Re₂S₃Se (P3m1)
functional: PBE+rVV10L
heat of formation: -0.27 eV atom⁻¹

NdTlV₂O₈ (neodymium thallium vanadium oxide) (P4/nnc)
functional: PBE+U
heat of formation: -2.40 eV atom⁻¹

SiGe3 (C2/m)
functional: PET-OMat-S (machine-learned potential)
heat of formation: 0.01 eV atom⁻¹

TiTaNi₂Si₄ (titanium tantalum nickel silicide) (P2/m)
functional: PET-OMat-S (machine-learned potential)
heat of formation: -0.43 eV atom⁻¹

Sc3Ga2N5 (I4/mmm)
functional: GGA-PBE
heat of formation: -1.06 eV atom⁻¹

LiInO₂ (lithium indium oxide) (P4₁2₁2)
functional: SevenNet-0+D3(BJ) (machine-learned potential)
heat of formation: -1.76 eV atom⁻¹

Zn₆S₃SeTe₂ (P3m1)
functional: PET-OMat-S (machine-learned potential)
heat of formation: -0.63 eV atom⁻¹

Mg₂Mn₉ZnO₁₆ (magnesium manganese zinc oxide) (C2)
functional: PBE+U
heat of formation: -2.18 eV atom⁻¹

Sc-Ti-Ni compound Sc₂Ti₅Ni₂₁ (P-3m1)
functional: GGA-PBE
heat of formation: -0.46 eV atom⁻¹

Y₂Sc₄GaN₇ (yttrium scandium gallium nitride) (R3m)
functional: LAK
remark: doubtful: it includes the strain energy of another functional's geometry
heat of formation: -1.70 eV atom⁻¹

TaRhCo2 (P4/mmm)
functional: r2SCAN+rVV10
heat of formation: -0.25 eV atom⁻¹

LuLaTa₂O₈ (lutetium lanthanum tantalum oxide) (P2)
functional: GGA-PBEsol
remark: doubtful: it includes the strain energy of another functional's geometry
heat of formation: -3.25 eV atom⁻¹

Ti₃VO₈ (titanium vanadium oxide) (Immm)
functional: GGA-PBEsol
heat of formation: -2.89 eV atom⁻¹

ZrMoSe₄ (zirconium molybdenum selenide) (P-6m2)
functional: GGA-PBE
remark: doubtful: it includes the strain energy of another functional's geometry
heat of formation: -0.87 eV atom⁻¹

Ga₅AlN₄P₂ (Cm)
functional: DFT-LDA
remark: doubtful: it includes the strain energy of another functional's geometry
heat of formation: -0.52 eV atom⁻¹

GeSi₅C₅Sn (P3)
functional: GGA-PBE
heat of formation: 0.10 eV atom⁻¹

Mn-Fe-Ni compound MnFeNi₆ (P4/mmm)
functional: DFT-LDA
remark: doubtful: it includes the strain energy of another functional's geometry
heat of formation: -0.04 eV atom⁻¹

Nd₂Ti₂O₅Se (P4/mmm)
functional: GGA-PBEsol
heat of formation: -2.81 eV atom⁻¹

Sr₂MgReS₆ (strontium magnesium rhenium sulfide) (Fm-3m), started as Fm-3m
functional: MACE-MPA-0 (machine-learned potential)
heat of formation: -0.97 eV atom⁻¹

TiSi2O6 (C222)
functional: GGA-PBE
heat of formation: -2.78 eV atom⁻¹

Co₂Ni₃Si₁₀ (cobalt nickel silicide) (I4/mmm)
functional: PET-OMat-S (machine-learned potential)
heat of formation: -0.41 eV atom⁻¹

Hf₂Zr₃N₅ (hafnium zirconium nitride) (R-3m)
functional: GGA-PBE
heat of formation: -1.76 eV atom⁻¹

L12 TaIr₃ (Pm-3m)
functional: r2SCAN meta-GGA
heat of formation: -0.75 eV atom⁻¹

BaSrO₂ (barium strontium oxide) (P4/mmm)
functional: MACE-MPA-0 (machine-learned potential)
heat of formation: -2.68 eV atom⁻¹